Relaxed structures from a DFT study of interstitial O near the interface of SiO2 on the polar faces of 4H-SiC

They can include metastable forms and reference structures, such as a clean host or a free molecule. Learned potentials proposed many of the starting structures, and made any amorphous part.

A periodic cell (C182H16O127Si240, charge -2), relaxed in HSE06:
565
Lattice="10.6704 11.089 0 -11.524 11.089 0 -0.8096 0.6209 25.9901" pbc="T T T"
C 4.049 4.644 0.509
C 3.625 15.749 0.527
C -7.933 7.644 0.642
C 3.155 7.653 0.63
C 0.955 5.306 0.736
C -4.945 6.879 0.721
C 6.143 6.862 0.721
C -2.829 9.048 0.721
C 8.286 9.053 0.724
C 2.282 10.57 0.725
C -6.591 12.731 0.671
C 4.502 12.82 0.67
C 0.533 16.406 0.74
C 1.88 2.395 0.784
C -1.093 3.062 0.819
C -4.061 3.912 0.798
C -1.918 6.082 0.823
C 0.173 8.305 0.813
C -5.798 9.831 0.8
C -8.785 10.58 0.78
C -0.684 11.229 0.782
C 10.419 11.222 0.791
C 7.52 12.143 0.783
C -3.575 12.154 0.758
C 1.46 13.49 0.784
C -1.523 14.159 0.806
C -4.501 14.991 0.803
C -2.35 17.177 0.818
C -0.243 19.394 0.824
C 5.41 9.728 0.905
Si 4.077 11.034 1.059
Si 2.739 5.881 1.162
Si -7.903 14.001 1.244
Si 2.324 16.95 1.177
Si -6.224 8.097 1.344
Si 1.889 8.871 1.325
Si -4.066 10.341 1.283
Si 3.211 13.996 1.251
Si -5.797 16.229 1.304
Si 5.301 16.227 1.302
Si 0.595 3.592 1.405
Si -2.37 4.335 1.407
Si -0.231 6.606 1.439
Si -3.248 7.337 1.359
Si 4.867 8.072 1.385
Si -1.114 9.526 1.379
Si 7.057 10.327 1.353
Si -7.067 11.055 1.379
Si -10.073 11.767 1.401
Si 1.05 11.752 1.366
Si -4.933 13.278 1.378
Si 6.131 13.286 1.355
Si 0.181 14.674 1.39
Si -2.794 15.425 1.403
Si -0.66 17.688 1.449
Si -3.683 18.432 1.354
Si 1.467 19.922 1.356
Si -1.542 20.603 1.392
Si -1.891 12.465 1.508
Si 9.19 12.468 1.528
C 2.743 5.852 3.128
C 2.317 16.944 3.137
C -3.225 7.33 3.245
C -6.224 8.083 3.23
C 1.9 8.819 3.231
C -4.067 10.324 3.204
C 4.042 11.037 3.189
C -7.908 13.997 3.175
C 3.185 14.005 3.188
C -5.805 16.208 3.21
C 5.297 16.212 3.209
C -3.656 18.421 3.244
C 1.476 19.906 3.246
C 0.614 3.618 3.283
C -2.365 4.369 3.281
C -0.224 6.583 3.297
C 4.864 8.06 3.261
C -1.101 9.534 3.267
C 7.049 10.324 3.251
C -7.066 11.046 3.258
C -10.059 11.768 3.28
C 1.041 11.768 3.264
C -1.926 12.49 3.346
C -4.936 13.252 3.26
C 6.167 13.254 3.256
C 0.186 14.711 3.274
C -2.795 15.459 3.277
C -0.655 17.673 3.303
C -1.524 20.623 3.278
C 9.175 12.488 3.362
Si 2.335 4.14 3.824
Si 4.436 6.346 3.84
Si 1.497 7.094 3.844
Si -4.508 8.581 3.839
Si 6.58 8.583 3.849
Si 3.606 9.346 3.84
Si 5.711 11.523 3.844
Si 2.781 12.253 3.82
Si 4.875 14.48 3.845
Si 1.912 15.218 3.827
Si 4.016 17.436 3.826
Si 0.206 1.907 3.935
Si -0.657 4.858 3.897
Si -3.666 5.604 3.859
Si -1.516 7.818 3.887
Si -7.493 9.315 3.872
Si 0.624 10.042 3.872
Si -2.371 10.762 3.901
Si 8.727 10.763 3.927
Si -5.355 11.527 3.87
Si -8.343 12.279 3.865
Si -0.209 12.99 3.918
Si -3.226 13.733 3.897
Si 7.859 13.73 3.9
Si -6.22 14.487 3.853
Si -1.082 15.941 3.896
Si -4.095 16.697 3.858
Si 1.067 18.169 3.855
Si -1.95 18.905 3.894
Si 0.189 21.124 3.89
C 2.341 4.133 5.74
C 4.447 6.343 5.744
C 1.492 7.081 5.748
C -4.51 8.573 5.741
C 1.911 15.224 5.743
C 4.023 17.44 5.735
C 0.2 1.905 5.81
C -0.657 4.858 5.778
C -3.659 5.604 5.754
C -1.515 7.816 5.774
C 6.586 8.571 5.75
C -7.492 9.311 5.768
C 3.603 9.312 5.759
C 0.619 10.037 5.776
C -2.376 10.762 5.785
C 8.728 10.763 5.804
C -5.357 11.512 5.763
C 5.74 11.514 5.758
C -8.342 12.27 5.769
C 2.757 12.267 5.753
C -0.228 12.994 5.799
C -3.23 13.729 5.779
C 7.869 13.729 5.784
C -6.215 14.476 5.755
C 4.883 14.479 5.753
C -1.085 15.947 5.778
C -4.088 16.693 5.754
C 1.063 18.171 5.754
C -1.944 18.904 5.78
C 0.194 21.126 5.786
Si 0.638 3.638 6.382
Si -2.373 4.368 6.373
Si 2.757 5.852 6.383
Si -0.216 6.588 6.367
Si -3.234 7.334 6.36
Si -6.214 8.072 6.37
Si 4.875 8.077 6.365
Si -9.192 8.804 6.391
Si 1.909 8.808 6.38
Si -1.085 9.54 6.394
Si -4.082 10.284 6.395
Si 7.008 10.288 6.394
Si -7.062 11.033 6.392
Si 4.033 11.033 6.378
Si -10.044 11.764 6.407
Si 1.06 11.765 6.392
Si -1.944 12.492 6.382
Si 9.149 12.493 6.393
Si -4.94 13.234 6.378
Si 6.153 13.229 6.374
Si -7.915 13.99 6.388
Si 3.182 13.982 6.377
Si 0.212 14.723 6.379
Si -2.8 15.458 6.373
Si -5.799 16.207 6.364
Si 5.299 16.204 6.359
Si 2.333 16.938 6.382
Si -0.646 17.674 6.371
Si -3.665 18.425 6.365
Si -1.515 20.627 6.406
C -5.373 5.118 8.246
C -0.213 6.588 8.247
C -3.236 7.339 8.239
C -5.799 16.206 8.249
C -0.639 17.676 8.25
C -3.663 18.427 8.243
C 0.644 3.635 8.262
C -2.367 4.364 8.255
C 2.756 5.847 8.284
C -6.211 8.07 8.268
C 4.884 8.07 8.268
C -9.19 8.802 8.284
C 1.906 8.803 8.278
C -1.087 9.541 8.283
C -4.084 10.285 8.29
C 7.012 10.286 8.292
C -7.063 11.026 8.291
C 4.033 11.026 8.287
C -10.045 11.764 8.299
C 1.052 11.765 8.291
C -1.948 12.485 8.259
C 9.149 12.486 8.266
C -4.944 13.221 8.263
C 6.152 13.22 8.263
C -7.912 13.98 8.29
C 3.185 13.979 8.285
C 0.216 14.722 8.261
C -2.794 15.452 8.254
C 2.331 16.936 8.284
C -1.512 20.628 8.291
Si -1.058 3.111 8.849
Si -1.935 6.121 8.821
Si -1.483 14.199 8.847
Si -4.533 14.952 8.835
Si 6.563 14.95 8.833
Si -2.362 17.209 8.824
Si 1.051 5.353 8.909
Si -4.933 6.835 8.885
Si -7.908 7.569 8.915
Si 3.187 7.573 8.912
Si 0.199 8.307 8.896
Si -2.8 9.051 8.899
Si -5.788 9.788 8.92
Si 5.305 9.79 8.918
Si -8.766 10.527 8.916
Si 2.332 10.528 8.909
Si -11.763 11.271 8.909
Si -0.662 11.272 8.902
Si -3.649 12.012 8.913
Si 7.445 12.012 8.915
Si -6.642 12.746 8.939
Si 4.454 12.744 8.935
Si -9.615 13.496 8.924
Si 1.484 13.493 8.919
Si -7.492 15.703 8.916
Si 3.606 15.699 8.914
Si 0.626 16.439 8.909
Si -5.363 17.927 8.886
Si -0.229 19.393 8.902
Si -3.23 20.141 8.902
C -1.044 3.095 10.71
C -1.935 6.123 10.671
C -1.471 14.183 10.709
C -4.541 14.938 10.686
C 6.556 14.938 10.685
C -2.361 17.211 10.673
C 1.051 5.345 10.819
C -4.931 6.832 10.783
C -7.903 7.569 10.822
C 3.192 7.57 10.82
C 0.194 8.297 10.788
C -2.802 9.047 10.795
C -5.788 9.786 10.825
C 5.308 9.786 10.826
C -8.769 10.526 10.805
C 2.327 10.526 10.801
C -11.765 11.276 10.801
C -0.668 11.276 10.797
C -3.645 12.014 10.825
C 7.451 12.014 10.827
C -9.616 13.501 10.83
C 1.481 13.5 10.829
C -7.486 15.7 10.823
C 3.611 15.699 10.823
C 0.625 16.433 10.82
C -5.359 17.922 10.785
C -0.232 19.385 10.793
C -3.229 20.136 10.798
C -6.644 12.741 10.868
C 4.452 12.741 10.868
Si -2.366 4.356 11.086
Si -2.791 15.445 11.088
Si -5.326 5.094 11.383
Si 2.764 5.846 11.449
Si -0.258 6.564 11.391
Si -3.215 7.301 11.382
Si -9.199 8.8 11.416
Si 1.896 8.802 11.413
Si -1.084 9.544 11.389
Si -4.076 10.281 11.435
Si 7.019 10.282 11.436
Si -10.052 11.766 11.405
Si 1.045 11.766 11.403
Si -4.918 13.255 11.447
Si 6.177 13.254 11.447
Si -5.753 16.184 11.384
Si -0.684 17.651 11.394
Si -3.642 18.39 11.383
Si -1.511 20.633 11.392
Si -1.511 1.427 11.452
Si 0.603 3.624 11.453
Si -6.195 8.061 11.46
Si 4.9 8.063 11.46
Si -7.075 10.999 11.477
Si 4.02 11 11.476
Si -1.936 12.516 11.45
Si -7.923 13.992 11.497
Si 3.173 13.991 11.497
Si 0.177 14.711 11.454
Si 2.338 16.933 11.451
C -2.358 4.336 12.81
C -2.784 15.425 12.812
C -5.279 5.079 13.263
C -0.285 6.53 13.292
C -3.196 7.267 13.277
C -9.218 8.794 13.29
C 1.877 8.795 13.288
C -1.081 9.556 13.259
C -4.076 10.278 13.324
C 7.02 10.278 13.326
C -10.047 11.765 13.261
C 1.048 11.765 13.262
C -5.706 16.169 13.264
C -0.712 17.618 13.294
C -3.623 18.356 13.278
C -1.507 20.645 13.261
C -1.514 1.451 13.431
C 0.563 3.625 13.405
C 2.784 5.858 13.353
C -6.176 8.053 13.402
C 4.918 8.054 13.403
C -7.076 10.979 13.401
C 4.017 10.978 13.401
C -1.941 12.539 13.43
C -4.903 13.266 13.38
C 6.194 13.265 13.381
C 0.136 14.713 13.409
C 2.358 16.946 13.358
C -7.942 14.01 13.459
C 3.154 14.009 13.463
Si -0.904 4.791 13.837
Si -3.459 5.435 13.784
Si -1.501 7.812 13.838
Si -1.33 15.879 13.84
Si -3.886 16.524 13.786
Si -1.928 18.901 13.839
Si -2.742 2.88 13.869
Si -6.541 6.295 13.917
Si 4.555 6.297 13.916
Si 1.42 7.071 13.888
Si -10.479 10.044 13.877
Si 0.617 10.044 13.877
Si -2.368 10.771 13.927
Si 8.728 10.771 13.927
Si -3.168 13.969 13.87
Si 0.994 18.159 13.891
Si 0.226 1.871 13.987
Si 2.245 4.196 14.033
Si -4.431 8.524 13.954
Si 6.664 8.524 13.954
Si -7.539 9.212 14.028
Si 3.553 9.213 14.03
Si -5.352 11.516 13.96
Si 5.74 11.515 13.963
Si -8.362 12.234 13.957
Si 2.732 12.233 13.961
Si -0.202 12.959 13.991
Si -6.175 14.503 13.955
Si 4.922 14.502 13.956
Si 1.818 15.283 14.041
C -2.377 4.407 15.126
C -2.805 15.494 15.128
H 1.26 7.14 15.335
H 0.834 18.231 15.339
O -6.3 6.157 15.545
O 4.793 6.157 15.544
O -1.556 7.937 15.468
O -10.427 10.21 15.522
O 0.665 10.207 15.522
O -1.984 19.026 15.469
O 0.435 1.655 15.646
O 1.989 4.482 15.648
O -4.102 8.554 15.584
O 6.992 8.553 15.584
O -7.764 8.929 15.645
O 3.319 8.931 15.647
O -2.362 10.503 15.557
O 8.735 10.502 15.557
O -5.453 11.524 15.576
O 5.63 11.516 15.578
O -8.57 12.111 15.587
O 2.52 12.107 15.591
O -6.013 14.715 15.585
O 5.09 14.716 15.584
O 0.001 12.739 15.651
O 1.56 15.569 15.657
Si -2.607 8.993 16.123
Si -3.037 20.081 16.121
H -2.395 4.447 16.211
Si -9.993 11.625 16.214
Si 1.097 11.621 16.221
H -2.823 15.533 16.213
Si -6.343 15.999 16.513
Si 4.76 15.998 16.514
H -0.7 1.774 17.045
Si 2.393 5.128 17.085
O 2.435 6.742 17.082
Si -8.009 8.23 17.103
Si 3.071 8.238 17.109
Si -5.298 11.819 17.142
Si 5.785 11.825 17.142
H -1.124 12.858 17.078
Si 1.973 16.213 17.096
O 2.019 17.828 17.081
O -4.068 12.84 17.331
O 7.019 12.848 17.306
O -7.651 15.655 17.393
O 3.453 15.65 17.393
O -5.261 16.356 17.65
O -4.83 5.27 17.651
O -2.343 8.927 17.689
O -6.633 12.527 17.734
O 4.453 12.542 17.733
O -2.775 20.009 17.686
O -6.551 8.165 17.782
O 4.531 8.174 17.782
O -9.87 11.475 17.812
O 1.212 11.469 17.82
O -1.079 1.544 17.902
O -5.026 10.384 17.851
O 6.058 10.393 17.86
O -1.499 12.624 17.936
O -8.998 9.087 18.053
O 2.076 9.084 18.061
O 1.497 4.57 18.307
O 1.089 15.671 18.333
Si -2.91 13.216 18.394
Si 8.183 13.229 18.361
O -2.391 3.764 18.488
O -2.822 14.838 18.52
Si -5.516 9.051 18.634
Si 5.567 9.057 18.64
O -2.149 6.46 18.702
O -2.594 17.538 18.703
Si -2.699 7.97 18.939
Si -9.613 10.3 18.929
Si 1.476 10.303 18.948
Si -3.141 19.05 18.93
O -4.311 8.061 19.045
O -4.75 19.147 19.036
Si -6.981 13.285 19.127
Si 4.124 13.283 19.143
Si -5.221 5.014 19.246
O -8.544 13.666 19.233
Si -5.658 16.109 19.244
O 2.567 13.687 19.272
O 5.061 14.55 19.397
O -6.058 14.557 19.398
Si -2.403 5.05 19.475
Si -2.839 16.135 19.492
Si 1.874 3.677 19.623
O -0.352 21.065 19.63
O 0.077 9.988 19.68
O 7.769 12.516 19.747
Si 1.465 14.791 19.663
H -6.707 17.007 19.715
H 4.399 16.998 19.721
O -3.327 12.495 19.779
O -6.244 9.543 19.971
O 4.844 9.528 19.984
O 0.519 2.97 20.15
O -3.876 5.209 20.122
O -4.318 16.294 20.13
O -8.588 10.643 20.155
O 2.515 10.648 20.154
O 0.103 14.091 20.18
O -2.035 8.565 20.265
O -6.575 12.238 20.277
O 4.542 12.218 20.265
O -2.466 19.646 20.253
O -1.309 4.812 20.628
Si -7.038 10.749 20.668
Si 4.059 10.743 20.688
O -1.75 15.916 20.651
O 2.437 4.605 20.848
Si -1.42 20.743 20.802
Si -0.985 9.642 20.853
O 2.013 15.732 20.884
Si -0.516 3.551 21.27
O -1.841 10.93 21.332
O 9.272 10.949 21.273
Si -2.832 12.213 21.29
Si 8.249 12.209 21.256
Si -0.934 14.667 21.298
O -1.554 2.417 21.713
O 1.042 6.622 21.741
O -1.972 13.519 21.718
O 0.637 17.758 21.778
O -0.225 8.933 22.091
O -0.644 20.079 22.053
Si 1.658 5.182 22.158
O 4.53 10.648 22.223
O -6.563 10.658 22.209
O -4.175 12.005 22.193
O 6.936 11.955 22.153
Si 1.241 16.306 22.203
O 0.422 4.146 22.462
O -0.019 15.295 22.487
Si 0.205 7.545 22.785
Si -0.216 18.706 22.771
Si 5.593 11.597 23.044
Si -5.469 11.517 23.066
O -1.143 6.724 23.207
O -1.55 17.886 23.227
O 2.551 5.383 23.48
O 2.115 16.572 23.527
O 4.807 12.867 23.563
O -6.326 12.639 23.816
O 0.734 19.018 24.047
O -2.318 4.457 24.144
O 1.163 7.661 24.083
O 1.931 9.972 24.089
O -2.726 15.579 24.139
O 1.961 12.96 24.168
O -1.349 2.061 24.348
O -6.04 6.021 24.33
O -7.153 8.239 24.295
O -4.422 8.267 24.314
O 3.893 8.298 24.308
O 6.617 8.338 24.319
O -4.922 10.668 24.309
O 6.148 10.779 24.324
O -1.862 13.133 24.326
O -7.295 14.81 24.292
O 3.732 14.773 24.309
O -6.501 17.168 24.303
O -8.737 10.143 24.353
O -2.372 10.393 24.372
O 8.691 10.42 24.363
O -11.105 11.289 24.362
O 0.017 11.394 24.364
O -8.893 12.709 24.399
Si -1.536 5.857 24.504
Si -1.952 16.986 24.502
Si 3.267 16.221 24.633
Si -7.835 16.268 24.617
Si 2.345 8.583 24.737
Si 3.569 13.169 24.664
Si -5.785 7.531 24.843
Si 5.258 7.595 24.846
Si -8.654 8.587 24.783
Si 1.65 11.433 24.794
Si -7.423 13.304 24.775
Si -3.765 9.692 24.857
Si 7.267 9.763 24.861
Si -9.604 11.356 24.929
Si -1.432 11.667 24.9
Si 9.619 11.66 24.918
Si -2.331 3.124 25.092
Si -2.769 14.232 25.077
O 3.4 11.532 25.156
O -0.141 5.613 25.331
O -0.545 16.785 25.319
O -2.548 6.777 25.379
O 7.019 13.214 25.39
O -4.143 13.286 25.377
O -2.99 17.883 25.373
H 0.982 3.025 25.681
H -0.656 8.897 25.708
H -6.636 10.461 25.698
H 0.609 14.096 25.676
H -5.285 15.593 25.699
H 5.814 15.594 25.694
H -1.079 19.971 25.72
H 4.679 10.261 25.813
